Relaxed structures from a DFT study of these cases:
- an O vacancy with added NH near the interface of amorphous HfO2 on amorphous InGa3Zn2O8
- an O vacancy near the interface of amorphous HfO2 on amorphous InGa3Zn2O8

They can include metastable forms and reference structures, such as a clean host or a free molecule. Learned potentials proposed many of the starting structures, and made any amorphous part.

A periodic cell (Ga30HHf40In10NO159Zn20, charge +6), relaxed in r2SCAN:
261
Lattice="11 0 0 0 11 0 0 0 25.96" pbc="T T T"
Ga 0.856 4.929 0.214
O 0.595 1.427 0.451
Ga 1.818 9.398 0.552
O 4.341 10.972 0.642
O 4.506 5.749 0.762
O 0.604 8.039 0.787
O 3.446 8.485 0.923
Zn 4.812 1.871 0.969
In 9.656 2.455 1.024
O 10.258 5.868 0.964
O 7.7 9.97 1.359
O 1.819 5.613 1.692
O 7.208 5.882 1.717
Zn 7.271 0.853 1.756
Zn 7.137 7.978 1.77
In 9.79 9.872 1.856
O 1.008 10.394 1.926
O 3.192 1.985 2.121
O 6.225 2.646 2.13
Zn 5.714 4.596 2.065
Ga 4.524 9.792 2.099
Ga 1.401 1.341 2.167
Zn 2.699 3.87 2.318
Ga 0.45 6.854 2.297
O 9.133 7.829 2.327
O 9.351 0.908 2.47
O 0.817 3.168 2.538
O 8.925 3.694 2.545
Ga 8.922 5.563 2.525
In 3.427 6.841 2.454
O 5.285 8.096 2.794
O 5.767 0.076 3.009
O 4.127 4.808 3.333
O 1.634 7.903 3.252
O 3.337 10.169 3.467
Zn 7.556 2.856 3.596
O 10.587 5.817 3.592
Zn 4.03 1.027 3.694
Ga 1.473 9.734 3.715
Ga 0.305 4.163 4
O 1.161 0.776 4.067
O 10.309 9.682 4.062
O 8.163 6.059 4.261
In 10.079 0.845 4.498
In 9.108 7.932 4.475
Ga 6.748 10.606 4.463
Ga 5.528 7.825 4.621
O 3.591 6.964 4.715
O 7.142 8.851 4.716
O 8.013 0.952 4.914
O 10.312 2.994 5.047
O 6.635 3.499 5.119
O 1.744 4.764 5.132
Ga 3.599 5.097 5.112
O 3.603 1.996 5.252
Ga 7.245 5.15 5.514
O 5.851 6.331 5.644
O 1.686 9.498 5.621
Ga 2.826 8.136 5.901
O 5.869 0.196 5.991
In 1.904 1.128 6.054
Zn 5.053 2.847 6.1
O 4.613 8.692 6.269
O 9.835 7.798 6.452
O 10.809 0.305 6.606
Zn 0.01 9.313 6.609
Ga 7.434 1.096 6.704
Zn 1.255 5.678 6.747
Ga 10.437 3.334 6.831
O 4.095 4.5 6.821
Ga 4.765 10.327 7.127
O 8.022 5.112 7.213
Zn 5.616 7.236 7.288
O 1.051 2.589 7.354
O 10.616 5.062 7.424
O 2.092 7.281 7.398
O 3.108 0.041 7.502
O 9.049 2.255 7.538
O 6.248 2.241 7.565
Ga 9.264 6.458 7.563
O 8.275 10.728 7.741
Ga 9.873 0.609 8.205
O 7.356 7.547 8.19
In 7.659 3.526 8.578
Ga 4.242 4.698 8.686
Ga 7.48 9.325 8.685
O 0.38 9.682 8.677
O 5.746 10.068 8.671
O 4.554 6.712 8.818
Ga 2.147 10.342 8.91
Zn 1.797 2.791 9.01
Zn 5.35 1.571 9.151
Ga 2.731 7.292 9.184
O 3.795 2.949 9.319
O 9.841 6.872 9.332
O 6.057 4.645 9.399
O 2.548 5.431 9.519
O 3.258 9.051 9.632
O 1.781 0.808 9.928
Ga 10.632 8.525 9.933
In 6.358 6.608 9.956
O 9.769 0.988 10.068
O 6.984 2.136 10.119
O 8.85 9.256 10.057
O 8.986 3.879 10.337
Ga 4.828 9.722 10.528
O 4.668 0.542 10.586
Ga 9.48 5.618 10.582
O 1.205 7.551 10.608
O 6.374 8.565 10.634
O 1.438 3.251 10.899
Ga 8.149 1.088 11.009
Zn 0.353 0.334 11.063
In 3.234 1.907 11.149
Ga 1.708 5.117 11.101
O 7.829 5.987 11.446
Zn 7.196 3.666 11.504
O 10.899 5.249 11.646
Ga 7.897 9.054 11.611
O 4.923 5.515 11.804
O 10.924 9.542 11.765
In 10.37 3.036 12.009
N 5.296 4.376 12.023
H 7.798 6.627 12.224
O 7.643 10.765 12.218
Ga 1.044 8.131 12.383
O 4.603 9.314 12.359
O 4.432 3.549 12.492
O 8.085 2.215 12.553
O 10.951 1.183 12.815
O 2.143 5.796 12.798
O 2.846 0.925 12.868
O 7.769 7.997 13.099
O 10.635 7.398 13.374
Zn 5.951 8.589 13.438
Zn 10.147 10.356 13.391
Zn 3.458 10.206 13.532
O 1.147 3.412 13.598
O 9.619 4.155 13.653
O 2.225 8.536 13.734
Hf 0.11 5.478 13.775
Hf 7.347 0.914 14.121
Ga 2.661 4.317 14.107
Hf 1.54 1.404 14.272
O 4.183 5.285 14.572
Zn 9.071 7.601 14.598
O 8.798 10.666 14.743
Hf 3.246 7.117 14.753
O 5.654 1.897 14.891
O 7.033 4.658 14.943
O 0.382 10.647 14.915
O 5.039 7.906 14.964
O 6.078 10.422 15.125
O 1.635 5.674 15.234
O 8.484 2.115 15.344
O 2.922 10.923 15.342
O 3.021 2.91 15.368
Hf 5.33 3.832 15.351
O 9.967 5.895 15.481
Hf 8.815 4.136 15.589
O 0.589 1.852 16.013
O 8.033 7.908 16.145
Hf 9.877 0.828 16.151
Hf 4.684 0.56 16.329
Hf 1.307 9.512 16.376
O 2.652 7.872 16.515
Hf 6.234 8.784 16.5
O 10.896 8.011 16.704
O 10.881 4.028 16.945
Hf 0.523 6.043 17.005
Hf 1.815 2.984 17.231
O 5.408 4.117 17.252
O 8.279 4.441 17.501
O 4.747 9.839 17.473
O 10.312 10.36 17.494
O 6.019 1.227 17.679
O 5.477 7.263 17.651
O 3.504 1.831 17.798
Hf 9.135 8.523 17.849
O 9.466 1.806 17.902
O 2.085 4.898 17.934
O 7.459 9.737 17.949
O 2.141 10.184 17.943
Hf 6.771 5.685 18.132
Hf 3.601 8.143 18.488
O 1.054 1.833 18.69
O 10.664 5.819 18.817
O 8.174 6.96 18.774
Hf 5.264 2.833 18.923
Hf 9.986 3.681 18.852
O 1.654 7.629 19.03
Hf 10.192 0.497 19.308
Hf 6.587 0.106 19.382
Hf 2.706 0.56 19.412
O 3.799 6.452 19.643
O 10.12 8.475 19.594
O 6.066 4.758 19.656
O 6.971 2.16 19.855
Hf 1.76 5.711 19.915
O 4.678 0.998 19.991
O 3.478 9.492 20.03
O 8.727 4.577 20.095
O 0.857 10.79 20.221
O 8.486 10.86 20.162
O 0.644 4.005 20.251
O 9.889 2.155 20.462
O 4.123 3.47 20.463
Hf 9.456 6.497 20.492
Hf 0.897 8.804 20.632
O 6.232 9.854 20.983
O 2.357 1.68 21.169
Hf 4.678 5.357 21.288
O 0.389 6.801 21.275
Hf 7.616 3.373 21.387
O 8.114 7.712 21.379
Hf 0.568 2.433 21.574
O 2.612 5.615 21.739
Hf 4.424 9.101 21.894
Hf 8.172 9.662 21.886
O 5.309 7.227 22.007
O 10.33 9.518 21.975
Hf 4.186 2.08 22.101
O 6.585 4.937 22.108
O 2.337 8.452 22.1
O 9.101 5.603 22.376
O 4.21 0.018 22.523
O 6.215 2.211 22.503
O 4.199 4.037 22.945
O 8.697 2.865 22.994
Hf 7.246 6.704 22.977
Hf 1.655 6.793 23.125
O 0.506 3.58 23.168
O 0.425 1.029 23.251
O 7.252 8.736 23.524
O 8.721 10.802 23.525
Hf 10.72 10.223 23.806
Hf 9.635 4.454 23.954
O 0.357 8.25 23.973
O 4.282 8.959 24.027
O 3.176 1.777 24.055
Hf 7.099 2.211 24.424
O 3.132 6.394 24.41
O 0.327 5.844 24.529
O 5.816 6.002 24.51
O 6.07 0.337 24.644
Hf 3.926 10.898 24.57
Hf 1.269 2.237 24.714
O 8.564 6.462 24.669
Hf 4.151 4.521 24.861
O 1.888 10.375 24.964
O 8.079 3.877 25.194
Hf 7.513 10.019 25.188
O 5.435 3.027 25.402
Hf 10.206 7.417 25.415
Hf 4.662 7.507 25.386
O 9.629 9.449 25.536
O 10.698 3.548 25.553
O 2.35 3.862 25.595
Zn 7.226 5.479 25.823
O 8.177 1.224 25.888
O 6.332 8.41 25.953

A periodic cell (Ga30HHf40In10NO159Zn20, charge +4), relaxed in r2SCAN:
261
Lattice="11 0 0 0 11 0 0 0 25.96" pbc="T T T"
Ga 0.864 4.924 0.166
O 0.621 1.448 0.476
Ga 1.815 9.42 0.554
O 4.353 10.97 0.635
O 4.519 5.753 0.744
O 0.496 8.147 0.837
O 10.283 5.886 0.939
O 3.433 8.481 0.904
Zn 4.833 1.868 0.951
In 9.692 2.442 1.041
O 7.727 9.96 1.325
O 1.838 5.618 1.634
Zn 7.304 0.84 1.748
O 7.205 5.868 1.715
Zn 7.114 7.974 1.759
In 9.818 9.823 1.842
Zn 5.712 4.589 2.043
O 1.057 10.415 1.954
O 3.222 1.998 2.123
O 6.233 2.645 2.125
Ga 4.533 9.796 2.094
Ga 1.439 1.339 2.192
Zn 2.707 3.88 2.322
Ga 0.483 6.841 2.27
O 9.071 7.795 2.343
O 9.369 0.878 2.464
O 8.93 3.699 2.529
Ga 8.93 5.577 2.524
In 3.458 6.829 2.453
O 0.845 3.164 2.566
O 5.276 8.097 2.81
O 5.802 0.075 3.002
O 1.688 7.891 3.196
O 4.135 4.821 3.335
O 3.377 10.187 3.486
Zn 7.554 2.886 3.596
O 10.618 5.811 3.564
Zn 4.084 1.052 3.698
Ga 1.527 9.706 3.731
Ga 0.326 4.167 4.027
O 10.32 9.654 4.037
O 1.193 0.758 4.092
O 8.199 6.018 4.286
In 10.097 0.819 4.497
In 9.076 7.928 4.476
Ga 6.756 10.618 4.484
Ga 5.499 7.836 4.66
O 7.121 8.852 4.718
O 3.595 6.949 4.753
O 8.034 0.939 4.943
O 10.323 2.974 5.038
O 6.641 3.502 5.132
O 1.78 4.737 5.145
Ga 3.638 5.078 5.145
O 3.647 2.047 5.238
Ga 7.257 5.147 5.549
O 1.676 9.376 5.62
O 5.869 6.336 5.661
O 5.873 0.199 6.007
In 1.938 1.19 6.045
Ga 2.828 8.056 6.008
Zn 5.074 2.855 6.184
O 4.616 8.661 6.329
O 9.802 7.808 6.43
O 10.832 0.323 6.578
Zn 10.986 9.315 6.577
Ga 7.466 1.08 6.75
Ga 10.44 3.273 6.833
Zn 1.329 5.539 6.844
O 4.121 4.519 6.888
Ga 4.763 10.321 7.139
O 1.111 2.645 7.332
O 7.989 5.143 7.273
Zn 5.6 7.163 7.35
O 3.082 0.015 7.443
O 10.597 5.022 7.358
O 2.131 7.161 7.489
O 6.288 2.241 7.603
O 9.078 2.22 7.581
Ga 9.307 6.454 7.559
O 8.304 10.69 7.752
Ga 9.932 0.513 8.24
O 7.33 7.569 8.236
In 7.7 3.528 8.625
O 0.321 9.747 8.634
O 5.753 10.219 8.695
Ga 4.245 4.634 8.825
Ga 7.448 9.341 8.75
O 4.586 6.639 8.905
Ga 2.135 10.291 8.864
Zn 1.76 2.646 9.057
Zn 5.397 1.475 9.219
O 10.042 6.893 9.232
O 3.805 2.837 9.273
Ga 2.712 7.217 9.318
O 3.327 9.029 9.49
O 6.083 4.58 9.611
O 2.626 5.363 9.737
O 1.854 0.724 9.929
In 6.421 6.591 10.024
Ga 10.644 8.592 9.963
O 9.867 0.95 10.081
O 7.077 2.049 10.102
O 8.85 9.27 10.085
O 8.957 4 10.391
Ga 9.752 5.657 10.54
O 1.246 7.716 10.574
O 6.351 8.616 10.626
Ga 4.772 9.708 10.562
O 4.756 0.528 10.786
O 1.245 3.08 10.867
Ga 8.258 1.012 11.011
Zn 0.475 0.351 11.185
In 3.261 1.899 11.219
O 8.24 6.554 11.215
Zn 7.105 3.574 11.427
Ga 2.004 4.775 11.38
Ga 7.904 8.971 11.646
O 0.068 5.193 11.704
O 10.945 9.523 11.828
In 10.311 3.067 12.064
O 3.53 3.765 12.2
H 8.077 6.668 12.177
O 7.695 10.726 12.222
O 4.377 9.051 12.294
O 5.782 5.835 12.358
Ga 1.057 7.993 12.438
O 8.153 2.192 12.519
N 6.112 4.717 12.734
O 2.586 0.709 12.764
O 2.115 6.187 12.845
O 10.842 1.188 12.875
O 7.664 8.027 13.198
Zn 5.774 8.242 13.28
O 10.538 7.34 13.361
Zn 10.073 10.311 13.396
Zn 3.36 10.082 13.488
O 1.16 3.464 13.652
O 9.623 4.197 13.767
Ga 2.934 3.847 13.95
Hf 0.183 5.47 13.851
O 2.026 8.576 13.99
Hf 7.327 0.946 14.061
Hf 1.438 1.303 14.289
O 4.107 5.117 14.624
Zn 8.992 7.508 14.622
O 5.668 2.11 14.702
Hf 3.13 6.945 14.682
O 8.72 10.705 14.752
O 4.91 7.872 14.933
O 0.269 10.643 14.982
Hf 5.71 4.07 15.14
O 5.952 10.594 15.083
O 8.386 2.196 15.349
O 2.971 2.547 15.33
O 1.613 5.647 15.335
O 2.87 10.872 15.299
O 7.296 5.15 15.47
O 10.032 5.971 15.58
Hf 9.057 4.141 15.8
O 0.424 1.934 15.951
O 7.942 8.004 16.125
Hf 4.581 0.788 16.174
Hf 9.765 0.84 16.158
Hf 1.41 9.432 16.188
Hf 6.098 8.897 16.398
O 2.601 7.723 16.537
O 10.873 8.12 16.722
O 10.888 4.099 16.98
O 5.398 4.062 17.073
Hf 0.607 6.204 17.064
Hf 1.753 2.995 17.17
O 4.607 9.914 17.371
O 9.988 10.417 17.55
O 5.939 1.25 17.588
O 5.434 7.329 17.591
O 8.36 4.356 17.678
O 3.438 1.872 17.799
Hf 9.021 8.557 17.809
O 9.442 1.883 17.908
Hf 6.786 5.697 17.877
O 1.988 10.178 17.858
O 2.098 4.845 17.986
O 7.291 9.72 17.954
Hf 3.591 8.14 18.41
O 0.994 1.872 18.644
O 8.162 6.91 18.707
Hf 5.234 2.89 18.806
Hf 10.012 3.697 18.907
O 10.689 5.796 18.86
O 1.612 7.572 18.959
Hf 6.49 0.117 19.318
Hf 2.657 0.544 19.326
Hf 10.111 0.514 19.286
O 6.029 4.83 19.45
O 3.786 6.498 19.626
O 10.082 8.457 19.557
O 6.915 2.181 19.776
O 4.631 1.002 19.936
Hf 1.753 5.679 19.916
O 3.381 9.502 19.971
O 8.399 10.882 20.134
O 8.787 4.575 20.215
O 0.793 10.81 20.188
O 0.67 3.987 20.33
O 4.149 3.488 20.415
O 9.846 2.155 20.489
Hf 9.433 6.524 20.468
Hf 0.876 8.801 20.529
O 6.162 9.849 20.931
O 2.35 1.659 21.116
Hf 4.709 5.382 21.185
Hf 7.603 3.319 21.326
O 0.384 6.819 21.261
O 8.043 7.721 21.322
Hf 0.557 2.381 21.564
O 2.641 5.636 21.727
Hf 4.374 9.099 21.845
Hf 8.106 9.665 21.83
O 10.274 9.497 21.93
Hf 4.183 2.077 22.024
O 6.609 4.947 21.99
O 5.283 7.235 21.991
O 2.302 8.477 22.052
O 9.116 5.718 22.441
O 4.201 0.014 22.494
O 6.212 2.185 22.478
O 4.223 4.029 22.891
O 8.695 2.867 22.953
Hf 7.23 6.711 22.954
Hf 1.653 6.818 23.077
O 0.499 3.535 23.167
O 0.416 0.999 23.251
O 7.209 8.742 23.49
O 8.673 10.811 23.476
Hf 10.665 10.205 23.744
Hf 9.645 4.438 23.904
O 3.173 1.778 24.014
O 0.379 8.268 23.969
O 4.254 8.959 23.996
Hf 7.106 2.218 24.397
O 3.11 6.388 24.397
O 0.32 5.847 24.491
O 5.797 5.996 24.471
Hf 3.934 10.905 24.542
O 6.07 0.344 24.638
Hf 1.276 2.21 24.708
O 8.509 6.563 24.709
Hf 4.151 4.513 24.792
O 1.91 10.409 24.979
O 8.049 3.929 25.107
Hf 7.5 10.001 25.158
O 5.434 3.029 25.379
Hf 10.202 7.412 25.382
Hf 4.633 7.503 25.357
O 10.684 3.548 25.542
O 2.349 3.854 25.545
O 9.597 9.449 25.471
Zn 7.213 5.506 25.811
O 8.186 1.264 25.879
O 6.297 8.418 25.946

A periodic cell (Ga30HHf40In10NO159Zn20, charge +6), relaxed in r2SCAN:
261
Lattice="11 0 0 0 11 0 0 0 25.96" pbc="T T T"
Ga 0.848 4.926 0.223
O 0.601 1.432 0.479
Ga 1.825 9.399 0.573
O 4.515 5.752 0.742
O 4.371 10.968 0.653
O 0.633 8.018 0.759
O 3.465 8.49 0.925
Zn 4.813 1.874 0.987
In 9.654 2.453 1.044
O 10.252 5.872 0.956
O 7.691 9.977 1.356
O 1.823 5.623 1.685
O 7.222 5.892 1.723
Zn 7.264 0.852 1.774
Zn 7.152 7.988 1.793
In 9.78 9.888 1.882
O 0.994 10.39 1.934
O 3.194 1.988 2.139
O 6.242 2.637 2.116
Zn 5.746 4.593 2.105
Ga 4.547 9.799 2.124
Ga 1.398 1.35 2.202
Zn 2.703 3.88 2.318
Ga 0.447 6.863 2.293
O 9.158 7.849 2.348
In 3.433 6.862 2.45
O 9.344 0.916 2.497
O 0.824 3.183 2.546
O 8.916 3.702 2.544
Ga 8.924 5.567 2.559
O 5.319 8.111 2.803
O 5.772 0.081 3.067
O 1.628 7.912 3.249
O 4.133 4.842 3.309
O 3.325 10.166 3.46
Zn 7.575 2.836 3.611
O 10.594 5.82 3.587
Zn 4.013 1.016 3.717
Ga 1.454 9.74 3.728
Ga 0.335 4.181 4.019
O 1.159 0.785 4.088
O 10.312 9.707 4.079
O 8.18 6.093 4.288
In 10.085 0.856 4.545
In 9.143 7.952 4.52
Ga 6.755 10.634 4.531
Ga 5.573 7.837 4.642
O 3.64 7.024 4.693
O 7.176 8.877 4.734
O 8.002 1.025 4.926
O 10.311 3.018 5.045
O 6.551 3.607 4.998
O 1.778 4.809 5.109
Ga 3.624 5.16 5.084
O 3.61 1.944 5.297
Ga 7.278 5.162 5.553
O 1.696 9.525 5.627
O 5.893 6.361 5.693
Ga 2.882 8.197 5.895
Zn 5.033 2.918 6.047
O 5.935 0.166 6.111
In 1.922 1.071 6.113
O 4.666 8.704 6.298
O 9.811 7.86 6.533
O 10.862 0.304 6.693
Ga 7.456 1.178 6.742
Zn 0.087 9.305 6.739
Ga 10.445 3.384 6.825
O 4.047 4.562 6.798
Zn 1.408 5.639 6.82
O 8.112 5.049 7.22
Ga 4.841 10.29 7.246
O 1.072 2.631 7.324
Zn 5.679 7.25 7.347
O 10.703 5.104 7.396
O 2.171 7.328 7.382
O 9.066 2.29 7.524
O 6.254 2.384 7.469
Ga 9.317 6.43 7.589
O 3.161 10.969 7.551
O 8.349 10.742 7.661
Ga 9.869 0.707 8.246
O 7.418 7.486 8.264
Ga 7.642 9.297 8.534
In 7.693 3.5 8.713
Ga 4.277 4.758 8.655
O 0.538 9.576 8.757
O 5.854 9.832 8.758
O 4.626 6.751 8.88
Zn 5.318 1.717 9.049
Zn 1.81 2.924 8.966
Ga 2.261 10.395 9.049
Ga 2.826 7.348 9.152
O 3.793 3.029 9.289
O 6.062 4.639 9.327
O 2.535 5.476 9.385
O 9.876 6.808 9.383
O 7.104 1.747 9.768
O 3.303 9.052 9.815
O 1.709 0.897 9.923
Ga 10.685 8.441 9.939
O 8.862 9.2 9.993
O 9.798 1.024 10.114
In 6.425 6.523 10.06
O 4.442 0.538 10.238
O 9.193 3.778 10.277
Ga 4.939 9.797 10.54
Ga 9.401 5.56 10.629
O 1.289 7.437 10.66
O 1.511 3.409 10.856
Zn 0.332 0.253 11.04
Ga 1.693 5.352 11.007
O 6.273 8.378 11.027
Ga 8.134 1.229 11.084
In 3.234 1.974 11.101
Ga 7.942 9.074 11.549
O 10.904 5.333 11.647
O 7.839 5.888 11.58
O 4.784 5.394 11.671
O 10.923 9.469 11.729
In 10.591 3.051 11.795
N 5.245 4.381 12.154
O 8.043 10.743 12.284
Ga 1.111 8.16 12.388
O 5.047 10.011 12.444
O 7.621 2.193 12.616
O 4.375 3.509 12.595
Zn 7.55 4.162 12.656
H 7.91 7.075 12.666
O 2.781 0.975 12.802
O 10.892 1.196 12.78
O 2.163 5.789 12.801
O 7.941 7.988 13.112
Zn 5.883 8.508 13.221
Zn 9.99 10.423 13.315
O 9.513 4.124 13.476
O 10.824 7.435 13.521
O 2.513 8.554 13.494
Zn 3.547 10.321 13.517
O 1.087 3.413 13.593
Hf 0.1 5.431 13.723
Ga 2.67 4.294 14.005
Hf 7.249 0.846 14.166
Hf 1.474 1.365 14.224
O 7.008 4.446 14.646
O 4.167 5.283 14.576
Hf 3.236 7.101 14.705
Zn 9.327 7.714 14.783
O 5.081 7.86 14.806
O 8.73 10.602 14.839
O 0.326 10.601 14.853
O 5.571 1.826 14.954
O 1.614 5.655 15.215
O 6.016 10.405 15.199
O 8.451 2.069 15.33
O 3.008 2.923 15.325
Hf 5.253 3.766 15.315
O 2.86 10.931 15.315
O 9.944 5.813 15.411
Hf 8.795 4.076 15.561
O 0.567 1.809 15.991
Hf 9.835 0.793 16.15
O 8.011 7.862 16.146
Hf 4.62 0.514 16.371
O 2.612 7.927 16.435
Hf 6.213 8.755 16.431
Hf 1.251 9.536 16.38
O 10.815 7.978 16.628
O 10.809 3.989 16.909
Hf 0.473 5.996 16.947
Hf 1.806 2.962 17.175
O 5.38 4.093 17.204
O 8.104 4.523 17.311
O 4.718 9.776 17.465
O 10.319 10.33 17.494
O 5.399 7.233 17.56
O 5.979 1.197 17.701
O 3.469 1.829 17.795
O 9.439 1.785 17.91
O 2.026 4.864 17.906
Hf 9.074 8.512 17.866
O 7.413 9.71 17.935
O 2.138 10.221 17.915
Hf 6.692 5.71 18.111
Hf 3.564 8.154 18.457
O 1.01 1.88 18.679
O 10.659 5.78 18.794
O 8.125 6.944 18.785
Hf 5.259 2.827 18.919
Hf 10.098 3.624 18.895
O 1.621 7.639 18.993
Hf 10.168 0.476 19.311
Hf 6.565 0.097 19.391
Hf 2.687 0.565 19.423
O 6.017 4.75 19.629
O 3.766 6.449 19.609
O 10.095 8.441 19.581
O 6.955 2.15 19.867
Hf 1.743 5.718 19.887
O 4.658 0.987 19.992
O 8.705 4.512 19.976
O 3.461 9.49 20.014
O 8.472 10.828 20.15
O 0.846 10.773 20.192
O 0.637 3.998 20.29
O 9.897 2.123 20.489
O 4.103 3.449 20.459
Hf 9.433 6.441 20.461
Hf 0.863 8.787 20.635
O 6.222 9.834 20.986
O 2.343 1.663 21.179
Hf 4.651 5.34 21.273
O 0.362 6.781 21.254
Hf 7.637 3.375 21.394
O 8.144 7.679 21.394
Hf 0.563 2.4 21.621
O 2.591 5.607 21.715
Hf 4.405 9.091 21.892
Hf 8.161 9.634 21.89
O 5.294 7.213 21.985
O 10.329 9.518 21.962
Hf 4.188 2.074 22.109
O 6.559 4.922 22.075
O 2.321 8.434 22.081
O 9.057 5.478 22.3
O 4.201 0.009 22.524
O 6.215 2.214 22.498
O 4.185 4.035 22.941
O 8.699 2.831 23.008
Hf 7.225 6.676 22.962
Hf 1.652 6.773 23.123
O 0.516 3.566 23.19
O 0.422 1.014 23.272
O 7.239 8.712 23.517
O 8.72 10.773 23.52
Hf 10.715 10.204 23.812
Hf 9.626 4.441 23.962
O 0.351 8.237 23.957
O 4.279 8.95 24.023
O 3.177 1.766 24.06
Hf 7.097 2.2 24.43
O 3.137 6.392 24.393
O 0.322 5.831 24.519
O 5.825 5.994 24.497
O 6.074 0.322 24.631
O 8.589 6.428 24.61
Hf 3.933 10.889 24.58
Hf 1.275 2.227 24.743
Hf 4.152 4.516 24.867
O 1.893 10.374 24.979
O 8.062 3.879 25.187
Hf 7.512 10.006 25.19
O 5.425 3.014 25.394
Hf 10.208 7.409 25.415
Hf 4.671 7.5 25.39
O 9.627 9.434 25.536
O 10.69 3.54 25.56
O 2.348 3.859 25.599
Zn 7.236 5.491 25.828
O 8.182 1.217 25.886
O 6.355 8.384 25.949
